First-principles data

| Crystal | Symmetry | Case | Method | Remark | Result |
|---|---|---|---|---|---|
| clean AlN(10-10) surface | - | surface N atom (bonded to 3 Al, and to C of the adsorbate; 0.3 Å below the adsorbate-free surface's top heavy atom) beside intact adsorbed CO2, surface coverage 1.08 nm⁻² | r²SCAN on r²SCAN+rVV10 geometries | - | initial-state Bader charge of N (no core hole) -1.95 e; QTAIM charge of N in the presence of the core hole, including the hole's charge -1.55 e |
| β-Si3N4(0001) with 6.0 NH2 and 6.0 NH per nm² | - | N atom (in C4H14N3Ti; bonded to 2 H and Ti; donating an H bond to N) of the adsorbed product of the step N-Ti(NMe2)3* + NH3 → N-Ti(NH2)(NMe2)2* + HNMe2 (earlier: Ti(NMe2)4 binds at N-H and loses NMe2 as HNMe2), coverage 0.67 per nm² | r²SCAN on r²SCAN+rVV10 geometries | the product may have lower forms | initial-state Bader charge of N (no core hole) -1.38 e; QTAIM charge of N in the presence of the core hole, including the hole's charge -1.28 e; adsorbate's uptake of Bader electrons in response to core ionisation (overstates the charge transfer) 0.17 |
| wurtzite GaN | P63mc, no. 186 | interstitial F, charge +1, atom: N with 1 F at 1.52 Å and 3 Ga at 1.96 to 2.00 Å, 1.5 Å from the defect | r2SCAN | - | ground-state partial charge on nitrogen from Bader analysis -0.81 e; Δq_Bader(N) relative to the pristine bulk 0.80 e |
| amorphous SiO2 surface with OH at an areal density of 4.1 nm⁻² | - | N atom (in C4H12N, which has no bond to the surface; bonded to 3 H and C; donating 2 H bonds to O) of reacted tBuNH2 (turned into C4H12N (with H from the slab, with no bond to the surface)), surface coverage 0.69 nm⁻² | r²SCAN on r²SCAN+rVV10 geometries | one small patch, and a learned potential made the glass; the surface is metastable, as it has a lower form; other products may be lower | initial-state Bader charge of N (no core hole) -1.22 e; QTAIM charge of N in the presence of the core hole, including the hole's charge -1.30 e; adsorbate's uptake of Bader electrons in response to core ionisation (overstates the charge transfer) 0.14 |
| cubic BN | - | C-vacancy pair (C_{N}–V_{N}), charge 0, atom: N with 4 B at 1.55 to 1.58 Å, 2.6 Å from the defect | r2SCAN | - | ground-state partial charge on nitrogen from Bader analysis -2.19 e; Δq_Bader(N) relative to the pristine bulk 0.00 e |
| Ru(0001), with a quarter layer of O in hcp hollows (2×2) | - | N atom (in H4NSi3; bonded to 3 Si, and to 2 Ru of the surface) of reacted trisilylamine (split into H4NSi3 (on O and Ru) and 5 × H (on Ru)), coverage 0.99 per nm² | r²SCAN on r²SCAN+rVV10 geometries | other products may be lower | initial-state Bader charge of N (no core hole) -1.90 e; QTAIM charge of N in the presence of the core hole, including the hole's charge -1.59 e; adsorbate's uptake of Bader electrons in response to core ionisation (overstates the charge transfer) 0.88 |
| Ir(111)-(2×2)-O (θ = 1/4, fcc sites) | - | N atom (in C5H4N; bonded to 2 C, and to Ir of the surface) of reacted pyridine (split into C5H4N (on Ir and O) and H (on Ir)), surface coverage 0.98 nm⁻² | r²SCAN on r²SCAN+rVV10 geometries | other products may be lower | initial-state Bader charge of N (no core hole) -1.25 e; QTAIM charge of N in the presence of the core hole, including the hole's charge -1.18 e; adsorbate's uptake of Bader electrons in response to core ionisation (overstates the charge transfer) 0.65 |
| Cu(111) (clean surface) | - | N atom (bonded to 2 C, and to Cu of the surface) of intact adsorbed imidazole, surface coverage 1.14 nm⁻² | r²SCAN on r²SCAN+rVV10 geometries | - | initial-state Bader charge of N (no core hole) -1.30 e |
| clean RuAl(110) surface | - | N atom (bonded to 2 C and Si, and to Ru of the surface; one of 2 alike) of intact adsorbed SiMe2(NMe2)2, surface coverage 1.00 nm⁻² | r²SCAN on r²SCAN+rVV10 geometries | - | initial-state Bader charge of N (no core hole) -1.43 e |
| W(110) (clean surface) | - | N atom (in C8H24N4Ta; bonded to 2 C and Ta, and to W of the surface; one of 3 alike) of reacted Ta(NMe2)5 (split into C8H24N4Ta (on W) and C2H6N (on W)), surface coverage 0.88 nm⁻² | r²SCAN on r²SCAN+rVV10 geometries | other products may be lower | initial-state Bader charge of N (no core hole) -1.23 e; QTAIM charge of N in the presence of the core hole, including the hole's charge -1.18 e; adsorbate's uptake of Bader electrons in response to core ionisation (overstates the charge transfer) 0.72; highest minus lowest initial-state N 1s core-level shift (CLS) among like atoms 0.44 eV |
| NH/TiN(111) (1 ML, bulk-continuation N sites) | - | surface N atom (bonded to 3 Ti, and to Mo of the adsorbate; 0.1 Å above the adsorbate-free surface's top heavy atom) beside the adsorbed product of the step N-H* + MoO2Cl2 → N-MoO2Cl* + HCl, surface coverage 1.08 nm⁻² | r²SCAN on r²SCAN+rVV10 geometries | an idealized termination; the product may have lower forms | initial-state Bader charge of N (no core hole) -1.48 e; QTAIM charge of N in the presence of the core hole, including the hole's charge -1.29 e |
| amorphous Al2O3 surface with OH at an areal density of 7.2 nm⁻² | - | N atom (bonded to H and 2 C, and to Al of the surface) of intact adsorbed HNEt2, surface coverage 0.90 nm⁻² | r²SCAN on r²SCAN+rVV10 geometries | one small patch, and a learned potential made the glass; the surface is metastable, as it has a lower form | initial-state Bader charge of N (no core hole) -1.25 e; QTAIM charge of N in the presence of the core hole, including the hole's charge -1.23 e; adsorbate's uptake of Bader electrons in response to core ionisation (overstates the charge transfer) 0.11 |